Computed values

When the reaction N-H* + Hf(NMe2)4 → N-Hf(NMe2)3* + HNMe2 (Hf(NMe2)4 = tetrakis(dimethylamido)hafnium) at a full inhibitor layer of butylamine (bound by BuNH2 → C4H11N*; 1.7 per nm²) on amorphous Si3N4 with 4.3 NH2 and 4.3 NH per nm² (1.16 nm² cell, gas at 10 Pa) is calculated with transition-state theory on r²SCAN+rVV10 (remark: not checked against measurements; its edge-sharing tetrahedra may be unusually reactive; one patch of a glass that a learned potential made; the reference layer relaxed to a lower form; the slab has a lower form; with estimated vibrations), the common logarithm of the net per-site reaction rate in s⁻¹ at 150 °C, competition from other reactions ignored is 2.2, the common logarithm of the net per-site reaction rate in s⁻¹ at 250 °C, competition from other reactions ignored is 0.4 and the common logarithm of the net per-site reaction rate in s⁻¹ at 350 °C, competition from other reactions ignored is -0.7.
When the Cd_Si defect in 4H-SiC (No. 186) (h configuration on the Si sublattice, M(q = 0) = 2 μ_B, M(q = -1) = 1 μ_B) is calculated with DFT (r2SCAN) (remark: such energies were too low in their lab check), the vertical emission energy for recombination of a conduction band electron with the defect in charge state 0 is 1.70 eV, the vertical photoionization energy for electron emission from charge state -1 is 2.17 eV, the vertical PL energy, valence band hole captured by the defect at q = -1 is 0.43 eV and the vertical photoionisation energy for hole release from charge state 0 is 0.91 eV.